bare p(2×2) reconstruction of Ge(100), dimers buckled, reaction H2S → SH* + H* (dissociative adsorption), 1.28 nm² cell
functional: transition-state theory on rev-vdW-DF2//r²SCAN+rVV10
remark: r2SCAN+rVV10 missed its lab check on barriers
log10 of the rate constant of crossing the barrier in s⁻¹ (from the adsorbed state, 100 °C): 10.0
log10 of the rate constant of crossing the barrier in s⁻¹ (from the adsorbed state, 200 °C): 10.4
log10 of the rate constant of crossing the barrier in s⁻¹ (from the adsorbed state, 300 °C): 10.7
log10 of the rate constant of crossing the barrier in s⁻¹ (from the adsorbed state, 400 °C): 10.9

RuAl(110)/Pca2_1-ZrO2(001)/RuAl(110) heterostructure under short-circuit boundary conditions, 8 cation planes thick, CsCl-type RuAl strained to fit the film, abrupt single-domain model, polarization counted from cubic fluorite, polarized from bottom to top, with one O moved from the film's outermost layer into the electrode at the top interface, one per 80 Å², neutral cell, planes counted from the interface that the polarization points away from
functional: r²SCAN+rVV10
remark: not checked against measurements
density of states at the Fermi level in cation plane 1: 0.061 per eV per cation
density of states at the Fermi level in cation plane 2: 0.0033 per eV per cation
density of states at the Fermi level in cation plane 3: 0.00025 per eV per cation
density of states at the Fermi level in cation plane 4: 1.9e-05 per eV per cation
density of states at the Fermi level in cation plane 5: 3.5e-05 per eV per cation
density of states at the Fermi level in cation plane 6: 0.00043 per eV per cation

on-surface decomposition of Al(N(CH3)2)3Br* to Al(N(CH3)2)3* and Br* on D0₂₃ ZrAl3(110) with Al termination
functional: rev-vdW-DF2
remark: this method missed its lab check
activation barrier from the adsorbed reactant: 0.64 eV

β-ZrF4 (100) facet, reaction Zr* + 4 F* + Hacnac(g) → Zr vacancy + ZrF3(acnac)(g) + HF(g) (acnac = 4-iminopent-2-en-2-olate) at a top Zr atom (originally bonded to 6 F), 1.54 nm² cell
functional: ωB97M-V//r²SCAN+rVV10
remark: r2SCAN+rVV10 missed its lab check on which materials etch
overall reaction energy per atom removed: 3.29 eV

O vacancy with Mg in place of Hf beside it near the interface of amorphous HfO2 on amorphous SiO2, 0.3 Å into the amorphous HfO2 from interface 1
functional: DFT (r2SCAN)
remark: one site in one model; a lower structure may be missing; not checked against measurements
passivation reaction energy (negative if exothermic) exchanging atoms with hcp Mg and hcp Hf (Fermi level at mid-gap of amorphous HfO2): 0.88 eV

α-Al2O3 in R-3c, Ge on Al's site next to a vacancy of O, net spin 0 μB at charge +3 and 1 μB at charge +2, in a metastable form at charge +2
functional: DD-r²SCAN
remark: one charge is never the lowest (negative U); the pair isn't bound at some charges
transition level above valence band (+3/+2): 3.89 eV
transition level below conduction band (+3/+2): 6.26 eV

a Si dangling bond (backed by two Si and one O) with added S near the interface of HfO2/SiO2 on Si(001), 0.6 Å into the Si from interface 1, the upper (001) face of Si against SiO2
functional: hybrid DFT (HSE06)
remark: one site in one model; the site was built around H, so may be tight; a lower structure may be missing; the passivant also bonds to other atoms; a nearby site is lower; a lower state of another sort isn't counted; not checked against measurements
binding energy (positive if bound) relative to a free S atom (charge +1 before and after): 2.71 eV

α-cristobalite SiO2(101) with 4.9 single silanols per nm², reaction O-H* + Cr(acac)3 → O-Cr(acac)2* + Hacac (first ligand exchange), 1.63 nm² cell
functional: rev-vdW-DF2//r²SCAN+rVV10
remark: r2SCAN+rVV10 missed its lab check on barriers; the path ends above the lowest product, and the step's own rise may be far lower; the saddle may be that of another motion
overall barrier (largest rise from any state to a later one, desorption included): 1.43 eV

ZrCp(NMe2)3 adsorbed on the bare W(110) surface, coverage 0.88 per nm², intact
functional: r²SCAN+rVV10
remark: partly dissociated, with a bond stretched by over 18%
deformation energy of the adsorbate: 6.02 eV
interaction energy of the deformed adsorbate and surface: -10.57 eV

boron nitride in F-43m, no. 216, O-C pair (O(N)–C(N)), charge +1, spin 1/2, about C1 symmetry, nucleus: C with 4 B at 1.53 to 1.72 Å, part of the defect and with the most spin
functional: r²SCAN on HSE06 geometries
net spin on the atom (in its Voronoi cell): 0.304 electrons

extra Au atom in OSG (SiCOH) with a methyl group on every Si, charge +2, Fermi level at mid-gap, mean over cells' lowest sites
functional: r²SCAN+rVV10 on r²SCAN geometries
remark: not checked against measurements; the glass is a bond-switching model
solution energy (against bulk Au): 6.99 eV
solution energy (against a free Au atom): 3.17 eV

hydroxylated m-ZrO2(-111) at a bridging OH coverage of 4.5 nm⁻², Cl atom (bonded to Si, and to Zr of the surface; accepting an H bond from O) of intact adsorbed Si(nPr)Cl3, coverage 0.75 per nm²
functional: HSE06 ΔSCF on r²SCAN+rVV10 geometries
remark: its lab check passed, but had no case like this; partly dissociated, with a bond stretched by over 18%; at best metastable, as a reacted form is lower; a bond of the surface opens
core-level Cl 2p3/2 binding energy (from the vacuum level of the adsorbate-free surface, calibrated to one measured line): 203.63 eV

Pt single atom on free-standing 1L 1H-MoS2 with an opposite-face S divacancy at minimum separation, at 4% biaxial tensile strain
functional: rev-vdW-DF2 on r²SCAN+rVV10 geometries
remark: not checked against measurements; may not be converged; leaving the opening costs more
barrier to pass through the sheet from where it lands: 0.64 eV

bare RuAl(110) surface, ordered monolayer of the alcohol C8H18O (R-OH → RO* + ½ H2, R = octyl)
functional: optB88-vdW on rev-vdW-DF2 geometries
remark: not checked against measurements; r2SCAN+rVV10's magnetism here may be an artefact; a small difference, which magnifies errors
reaction energy per added molecule (on going from 3.19 to 3.99 per nm², negative if favourable): -2.2 eV
reaction energy per added molecule (on going from 3.99 to 5.32 per nm², negative if favourable): -1.9 eV

bare AlN(10-10), Cl atom (bonded to Al of the surface) of reacted Cl2 (split into Cl (on Al) and Cl (on N)), coverage 1.08 per nm²
functional: PBEsol ΔSCF on r²SCAN+rVV10 geometries
remark: not checked against measurements; other products may be lower
core-level Cl 2p3/2 binding-energy shift (relative to Cl bonded to Cl in gaseous Cl2): -4.37 eV

amorphous Ga-Zn-O with Ga:Zn = 1:2, Ga atom (neighbours O at 1.83, 1.83, 1.85 and 1.89 Å; nearest metal Zn at 3.02 Å), defect-free, quenched sample 5
functional: r²SCAN ΔSCF
remark: not checked against measurements; a learned potential made the glass
core-level Ga 2p binding-energy shift (relative to its element's mean in the defect-free film): -0.33 eV